Simulation summary

Ga1 O3 Sc1 (Pnma, #62) by r2SCAN → density 5.40 g/cm³, energy above competing phases 56 meV/atom, cohesive energy 5.99 eV/atom
Cd2ZnS3 (Imm2) by r2SCAN → density 4.60 g/cm³, energy above competing phases 12 meV/atom, cohesive energy 2.92 eV/atom